{"compound": "luzonite-type In3GaAs4", "space_group": "P-43m", "method": "G0W0 from r2SCAN, with spin-orbit coupling where it matters, averaged at 300 K, over all directions", "avg. m_h* at the G0W0 level [m₀]": 0.481}
{"compound": "rhombohedral HfTlSe2", "space_group": "R-3m", "method": "r2SCAN+rVV10", "volume per atom [Å3/atom]": 26.0}
{"compound": "tetragonal Ta2LaLi2O7", "space_group": "I4/mmm", "method": "DFT-r2SCAN", "net spin moment [Bohr magnetons per atom]": 0.00}
{"compound": "orthorhombic GaCdAsS", "space_group": "Pmn2_1", "method": "r2SCAN+rVV10", "ΔE_f [eV/atom]": -0.60}
{"compound": "B2S2O9", "space_group": "C2", "method": "HSE06+D3", "volume per atom [Å3/atom]": 10.7}
{"compound": "monoclinic MgCu2SiSe2S2", "space_group": "C2", "method": "r2SCANh", "calculated minimum direct band gap [eV]": 2.42, "calculated band gap with SOC [eV]": 2.41, "calculated density [g cm⁻³]": 4.13, "ΔE vs. competing phases [meV/atom]": 2}
{"compound": "chalcopyrite zinc silicon arsenide", "method": "r2SCAN+rVV10", "lattice thermal conductivity along the a axis at 300 K from the Boltzmann transport equation with r2SCAN [W/(m K)]": 23.60, "κ_lat,b (300 K, BTE, r2SCAN) [W/(m K)]": 23.60, "κ_L along c at 300 K (r2SCAN-BTE) [W/(m K)]": 21.35, "thermal-conductivity-weighted median phonon mean free path at 300 K from r2SCAN BTE calculations [nm]": 272.9, "isotopically pure average lattice thermal conductivity at 300 K (r2SCAN, BTE) [W/(m K)]": 23.78, "fractional four-phonon contribution to the inverse lifetime of heat-carrying phonons at 300 K from Boltzmann transport theory at the r2SCAN level [%]": 10.0, "experimental value": "thermal conductivity = 0.14 W/(cm K), or 14 W/(m K) (300 K), thermal conductivity = 14 W/(m K) (298 K)"}
{"compound": "rocksaline MoMgN2", "method": "DFT-HSE06", "N_v*K* (electrons, HSE06)": 14.3, "smallest principal electron effective mass (HSE06) [m₀]": 0.37, "min[E_CB2(k) − E_CB1(k)] for k near the CBM (HSE06) [eV]": 0.00, "assured electron complexity factor (HSE06)": 14.3, "assured m*_DOS,e (HSE06) [m₀]": 3.24, "minimum vertical separation between the two lowest conduction bands near the CBM (HSE06, up to 5 eV) [eV]": 0.00}
{"compound": "chalcopyrite AgGaSe2", "space_group": "I-42d", "system": "temperature: 300", "method": "DFT-HSE06", "c-axis κ_l at T = 300 K obtained by solving the BTE at the HSE06 level [W/(m K)]": 1.15, "experimental value": "thermal conductivity = 1 W/(m K) (single crystal, along c)"}
{"compound": "orthorhombic barium titanate", "method": "r2SCANh, of the electrons alone, at long wavelengths", "birefringence Δn": 0.128, "refraction index": 2.227, "experimental value": "size of the birefringence = 0.115 (orthorhombic, single crystal, 273 K, n_a - n_b, orthorhombic axes, a polar), refractive index = 2.395 (orthorhombic, at 589 nm, least principal value)"}
{"compound": "Ge2Se3", "space_group": "P-3m1", "method": "optB86b-vdW", "net spin moment [Bohr magnetons per atom]": 0.00}
{"compound": "trigonal USc2O6", "space_group": "P-31m", "system": "temperature: 300, mass of: U, mass: 53.9", "method": "Boltzmann equation in r2SCAN, with U's mass set to 53.9", "κ_l,avg (300 K, BTE, r2SCAN, mass of one element modified) [W/(m K)]": 12.48, "r2SCAN Boltzmann-transport lattice thermal conductivity κ_l along the best-conducting direction at 300 K after mass substitution on one element [W/(m K)]": 12.92, "lowest directional κ_L at 300 K (r2SCAN, phonon BTE, mass of one element altered) [W/(m K)]": 12.27, "lattice thermal conductivity anisotropy κ_max/κ_min at 300 K with one element's mass changed (BTE, r2SCAN)": 1.05, "orientationally averaged lattice thermal conductivity κ_l at 300 K with monoisotopic elements and mass substitution on one species (Peierls–Boltzmann equation, r2SCAN) [W/(m K)]": 12.50, "average phonon linewidth-to-frequency ratio at 300 K from the r2SCAN Boltzmann transport equation with the mass of one element modified [%]": 1.56}